Computed values

[r2SCAN] amorphous InGaZnO4 of low density (5.24 g/cm³), Zn atom (neighbours O at 1.97, 2.02, 2.04 and 2.09 Å; H at 1.74 Å; nearest metal In at 2.99 Å; 1.74 Å from the defect) at interstitial H (charge 0; as H on metal; nearest metals Zn at 1.7 Å, Zn at 2.3 Å, Zn at 2.9 Å, Ga at 3.1 Å and In at 3.4 Å) (remark: a learned potential made the glass; this form is never the stable one in HSE06): s-projected atomic spin population (PAW sphere) = 0.000 electrons, p contribution to the atom's net spin in its projector augmented-wave (PAW) sphere = 0.011 electrons, on-site d spin population (PAW sphere) = 0.075 electrons